Task: estimate the r2SCAN on HSE06 geometries result for a missing oxygen atom in ZrSiO4 (I41/amd) (charge +1, spin 1/2, about Cs symmetry, nucleus: Zr with 8 O at 2.11 to 2.29 Å, 3.66 Å from the atom with the most spin) (remark: this charge is never the stable one; the isotropic part is numerically unsure by about 3 MHz; the isotropic part lacks core polarization; in a test radical the isotropic part was over 25% off the all-electron value).
Answer: isotropic hyperfine parameter a for zirconium-91 -14.0 MHz

Q: What does DFT (r2SCAN) give for C on Si's site with added H near the interface of nitrided SiO2 on the polar faces of 4H-SiC (0.7 Å into the 4H-SiC from interface 1, the Si face, (0001), of 4H-SiC against nitrided SiO2) (remark: one site in one model; the passivant doesn't stay bonded at the defect; not checked against measurements)?
A: The dissociation energy for release of a free H atom, defect charge q = +1 in both initial and final states is 4.15 eV, the dissociation energy for release of a free H atom, defect charge q = 0 in both initial and final states is 3.11 eV, the H binding energy Eb (vs. free atom, positive = bound, EF at the 4H-SiC VBM) is 4.15 eV and the BE w.r.t. free H atom (positive = bound, midgap EF in 4H-SiC) is 3.11 eV.

Task: estimate the rev-vdW-DF2 result for the reaction SiClI* → SiCl* + I* on Si/Ti-terminated Ti5Si3(0001) (remark: this method missed its lab check; the program warned about an electronic state; further bonds break past the saddle).
Answer: Ea from the adsorbed reactant 0.99 eV

Q: What does DFT (r2SCAN) give for N on O's site next to Si on Y's site in cubic Y2O3 (Ia-3) (charge +2, on the Y site with 6 O at 2.25 to 2.33 Å) (remark: such values missed their lab check)?
A: The initial-state O 1s core-level binding energy shift relative to the pristine crystal for an atom 3.5 Å from the defect center is 0.56 eV, the initial-state O 1s core-level binding energy shift relative to the pristine crystal for an atom 3.6 Å from the defect center is 0.69 eV, the initial-state O 1s core-level binding energy shift relative to the pristine crystal for an atom 4.6 Å from the defect center is 0.35 eV and the initial-state O 1s core-level binding energy shift relative to the pristine crystal for an atom 4.7 Å from the defect center is 0.43 eV.

Task: estimate the HSE06 on r2SCAN geometries result for an H atom (neighbours Zn at 1.67 Å (which has 3 O), Zn at 1.70 Å (3 O); nearest O at 2.47 and 2.49 Å) at an O vacancy holding one H (charge 0; as H on metal; the missing O was bonded to 2 Ga and 2 Zn; nearest metals Zn at 1.7 Å, Zn at 2.0 Å, Ga at 2.2 Å, Ga at 2.4 Å and Zn at 3.4 Å) in InGaZnO4 in the amorphous phase (remark: a learned potential made the glass; this form is never the stable one in HSE06).
Answer: s-orbital spin population in the atom's PAW sphere 0.002 electrons

Q: What does r2SCAN+rVV10 on r2SCAN geometries give for the recoil ejection of P from the surface of bare InP(110) (kick 25° from the outward normal at a random open azimuth to the P atom, which has 3 P-In bonds to the surface and lies 0.01 Å below the highest atom, 1.47 nm² cell at 0 K) (remark: not checked against measurements)?
A: The neutral P removal energy at frozen geometry is 5.57 eV.

Q: What does PBEsol at r2SCAN's lattice give for F on N's site next to Zn on Ga's site in wurtzite GaN (P63mc) (charge +1, Cs symmetry, atom: the defect's F, with 3 Ga and 1 Zn as neighbours)?
A: The ωE (stiffest axis, all other atoms clamped) is 259 cm⁻¹.

Q: What does DFT (r2SCAN) give for a Ga atom (with a share of the trapped electrons; neighbours O at 1.92, 2.02 and 2.03 Å; nearest metal Zn at 2.49 Å; 3.87 Å from the defect) at an O vacancy holding one H (charge -1; as H on metal; the missing O was bonded to 2 Ga and 1 Zn; nearest metals Ga at 1.7 Å, Zn at 2.0 Å, Ga at 2.5 Å, Zn at 3.0 Å and Ga at 3.1 Å) in amorphous ternary oxide containing gallium and zinc in a mole ratio of 2 to 1 (remark: such values missed their lab check; a learned potential made the glass; metals trap two of the electrons)?
A: The gallium-71 quadrupolar coupling C_Q is -31.7 MHz and the ηQ is 0.52.

Q: What does DFT (r2SCAN) give for an O atom (bonded to 4 In; 2.93 Å from the defect) at interstitial H (charge -1; as H on metal; nearest metals Zn at 1.9 Å, In at 1.9 Å, In at 2.1 Å, In at 3.1 Å and In at 3.2 Å) in amorphous InGaZnO_x (In/Ga/Zn molar ratio 3/1/1) (remark: such values missed their lab check; a learned potential made the glass; usually not the lowest form at this charge; includes a lasting rearrangement of the glass)?
A: The ¹⁷O quadrupole coupling C_Q (eQV_zz/h) is 2.34 MHz and the ηQ is 0.53.

Q: What does HISS give for Mo substituting for Si near the interface of amorphous SiO2 on single-layer MoS2 (distance to interface 2 = 5.3 Å, in a-SiO2, O coordination number 4) (remark: one site in one model; the same calculation in HSE06 missed its lab check)?
A: The Et − EV (+1/0, ML MoS2) is 0.49 eV.

Task: estimate the ωB97M-V/SMD//B3LYP-D4 result for the first transition state (TS1) along the pathway by which H3PO4 breaks the Ga–P bond of Ga(OH)2(H2O)-PH2 (a cluster representing GaP) in water (1 further explicit water, etchant at 1 mol/L, a path on which the metal first binds the new group; at this point: Ga-O forms).
Answer: Ga-P WBO (bond to leaving group) 0.98, intrinsic atomic orbital (IAO) charge on the Ga center 1.10 e, q_IAO(leaving P) -0.17 e and Wiberg bond index of the forming Ga–O bond 0.16

Task: estimate the RPBE on r2SCAN geometries result for a substitutional manganese impurity at the molybdenum site in Mo3Si (Pm-3n) (remark: not checked against measurements).
Answer: solution energy of Mn relative to bulk Mn and bulk Mo 0.47 eV

Task: estimate the r2SCAN+rVV10 on rev-vdW-DF2 geometries result for an ordered monolayer of the thiol C10H5F17S (R-SH → RS* + H*, R = 1H,1H,2H,2H-perfluorodecyl, H* on a surface anion) on unpassivated (110) face of rutile-structured TiO2 (remark: this kind of calculation missed its lab check; sensitive to the slab's thickness; at one density or more, protons moved, so the layer isn't quite the equation's product).
Answer: most stable coverage by energy per molecule (among 2.09, 2.61 and 3.49) 2.09 molecules/nm²

Q: What does ωB97X-D3(BJ) give for the gas-phase abstraction Sc(Me-amd)3 + CH3 → Sc(CH3NC(CH2)NCH3)(Me-amd)2 + CH4 (Me-amd: N,N'-dimethylacetamidinate)?
A: The Hirshfeld charge of Sc in the first product is 0.52 e, the C–H internuclear separation for the new bond in the second-listed product is 1.10 Å, the Mayer bond order of the second product's new carbon–hydrogen bond is 1.00 and the charge on the carbon centre in the second product by Hirshfeld partitioning is -0.17 e.

Q: What does optB86b-vdW on r2SCAN geometries give for Fe migration by the interstitial mechanism in WN (Pm-3m)?
A: The μ(Fe) at the transition state is 0 μB.

Q: What does r2SCAN+rVV10 give for the 24-formula-unit anatase TiO2 cell containing 2 Y_Ti and 1 oxygen vacancy (V_O) (lowest-energy configuration found, zero stress, space group Pm) (remark: not checked against measurements)?
A: The oxygen character of the valence-band-edge states is 0.95 and the fractional contribution of titanium to the conduction band edge is 0.97.

Task: estimate the r2SCAN+rVV10 result for the ligand transfer F* + HBr → Br* + HF, which hands Br to a top Hf atom (originally bonded to 6 F) on HfF4(100) surface (A = 1.52 nm² per surface cell) (remark: this method missed its lab check on barriers; a lower path may exist).
Answer: ΔE‡ relative to the adsorbed state 0.60 eV, ETS relative to the separated reactants -0.10 eV and transition-state energy relative to the adsorbed products 0.21 eV

Task: estimate the DFT (r2SCAN) result for interstitial O2 in amorphous In-Zn-O (In:Zn = 1:2) (average over sites adjacent to voids) (remark: a learned potential made the glass; not checked against measurements, and a related check on crystals missed).
Answer: effective electron correlation energy (U) 0.41 eV

Task: estimate the PBEsol ΔSCF on r2SCAN+rVV10 geometries result for an O atom (bonded to C and Hf; accepting an H bond from N; one of 4 alike) of intact adsorbed Hf(OMe)4 on β-Si3N4(0001) carrying 6.0 F nm⁻² and 6.0 NH nm⁻² (adsorbed at an areal density of 0.67/nm²) (remark: its lab check passed, but had no case like this; at best metastable, as a reacted form is lower).
Answer: BE(O 1s) relative to E_vac of the surface prior to adsorption (single-line experimental calibration) 536.41 eV

Task: estimate the optB86b-vdW on r2SCAN geometries result for vacancy-mediated tin diffusion in TiB2 (P6/mmm) (on the Ti sublattice, in a pair with one Ti vacancy) (remark: the same calculation in r2SCAN missed its lab check; may not be converged with the cell's size; an upper bound).
Answer: Q at fixed vacancy concentration 5.09 eV

Task: estimate the rev-vdW-DF2 result for CH2NC adsorbed on Al/Ru-terminated RuAl(110).
Answer: net charge of the adsorbed species by Bader analysis -0.54 e, ΔWF on adsorption, 1.01 nm² per adsorbate -0.50 eV and maximum harmonic vibrational wavenumber of the adsorbate 3088 cm⁻¹

Q: What does r2SCAN on r2SCAN+rVV10 geometries give for one CO2 molecule in Si30B8O72 glass (a borosilicate with cation ratio B:Si = 4:15) (most favorable site in one cell, center to nearest glass atom 2.8 Å before insertion, shortest contact after insertion 2.84 Å for C–O) (remark: not checked against measurements; the glass is a bond-switching model)?
A: The dissolution energy (referenced to the free gas, negative if favorable) is -0.23 eV.

Q: What does r2SCAN+rVV10//rev-vdW-DF2 give for SiCl2N(CH3)2* → N(CH3)2* + SiCl2* on Co/Si-terminated CoSi2(110) (remark: the same calculation in rev-vdW-DF2 missed its lab check)?
A: The Ea from the adsorbed reactant is 0.71 eV.

Q: What does DD-PBE0 on HSE06 geometries give for a defect pair of a substitutional hafnium impurity at the aluminum site and a missing aluminum atom in theta-Al2O3 (charge +1, spin 3/2, on the Al site with 4 O at a mean 1.77 Å and the Al site with 4 O at a mean 1.77 Å, about Cs symmetry, nucleus: Al with 4 O at 1.74 to 1.80 Å, 1.8 Å from the atom with the most spin, mean of 2 alike) (remark: the ground state is unsure)?
A: The e²qQ/h of ²⁷Al is -7.17 MHz and the integrated spin magnetization in the atom's Voronoi volume is -0.003 electrons.

Task: estimate the r2SCAN with HSE06 band edges result for W on In's site in InAlP2 (P-4m2) (in the growth that favours it most, with chemical potentials relative to the elements of -0.09 eV for W and 0 eV for In) (remark: the defect may not keep this charge in a larger cell; not checked against measurements).
Answer: formation energy at the VBM for charge state +3 1.89 eV

Task: estimate the DFT (r2SCAN) result for near-interfacial V_O in an amorphous Al2O3/SiO2 bilayer, both layers amorphous (6.1 Å into the amorphous SiO2 from interface 1, total charge 0, reaction: among the atoms of Si-Si + H2O, a step that breaks O-H and forms Si-H) (remark: one path at one site in one model; may include a change elsewhere in the stack; the start is hardly a minimum; not checked against measurements).
Answer: initial-state energy relative to the isolated neutral site and gas-phase H2O -0.50 eV

Q: What does hybrid DFT (HSE06) give for a defect pair of a substitutional tin impurity at the silicon site and sodium at an interstitial site in alpha-quartz SiO2 (lowest-energy configuration for each charge state) (remark: the supercell may bias an open shell's anisotropy; depends on the cell's size; not checked against measurements)?
A: The dE_f/dε for biaxial strain in the (001) plane, tension positive, q = 0 is -140 meV/%, the strain derivative of the defect formation energy for uniaxial stress along [100] (tensile strain positive), charge state 0, minimum over defect orientations is -112 meV/% and the strain derivative of the defect formation energy for uniaxial stress along [100] (tensile strain positive), charge state 0, maximum over defect orientations is -38 meV/%.

Q: What does hybrid DFT (HSE06) give for a V_N–F complex near the SiO2/polar GaN interface (interface 2 (SiO2 on N-polar GaN(000-1)), 5.9 Å into the GaN) (remark: one site in one model; an unsure charge correction; not checked against measurements)?
A: The binding energy (BE) relative to gas-phase atomic F (EF − E_VBM = 0 in GaN, positive means bound) is 5.49 eV.

Task: estimate the r2SCAN+rVV10 result for Fe-substituted AlN in the layered hexagonal phase, kept flat, with Fe at 8.33% cation-site occupancy (stress-free, Al44Fe4N48 SQS supercell, one configuration).
Answer: effective CN of Al 4.7, mean interatomic distance from Al to its bonded neighbors 1.947 Å, effective CN of Fe 4.8, mean interatomic distance from Fe to its bonded neighbors 2.016 Å, effective CN of N 4.7 and mean interatomic distance from N to its bonded neighbors 1.951 Å

Task: estimate the r2SCAN+rVV10 result for the etch step H2O2(g) → H2O (near the surface, with no covalent bond to it) + O (on the site's own Si and its neighbour Si), with the surface's Si-Si parted (the first reaction of H2O2 near the Si-Si back bond of (*Si)(*SiH)2SiF) on Si(110) with a monolayer of H (one on each outermost Si atom) (1.25 nm² slab model).
Answer: outward dipole moment of the cell with the products adsorbed, relative to the unreacted surface -0.20 e Å

Task: estimate the hybrid DFT (HSE06) result for Ni on La's site in hexagonal La2O3 (P-3m1) (charge -2, spin 1/2, about C1 symmetry, nucleus: Ni with 3 O at 1.94 to 2.10 Å and 2 La at 3.00 to 3.02 Å, part of the defect and with the most spin) (remark: transition-metal guests' couplings missed their lab check; much of the isotropic part may be the PAW potential's error; the orbital term is left out, and may be large).
Answer: smallest-magnitude principal value of the ⁶¹Ni hyperfine tensor 15.6 MHz, intermediate-magnitude principal value of the ⁶¹Ni hyperfine tensor -54.3 MHz, largest-magnitude eigenvalue of the nickel-61 hyperfine coupling tensor 208 MHz and core spin-polarization part of the ⁶¹Ni Fermi contact interaction 90.0 MHz

Q: What does PBEsol ΔSCF on r2SCAN+rVV10 geometries give for a surface Ni atom (bonded to 4 Si, and to N of the adsorbate; 0.4 Å above the adsorbate-free surface's top heavy atom) beside intact adsorbed Ta(NMe2)5 on clean NiSi(010) (Pnma setting, b the shortest axis) (adsorbed at an areal density of 0.44/nm²) (remark: its lab check passed, but had no case like this; the thin slab distorts; the surface is metastable, as it has a lower form; at best metastable, as a reacted form is lower)?
A: The Ni 2p3/2 chemical shift referenced to the substrate's own Ni 2p3/2 line is -0.77 eV.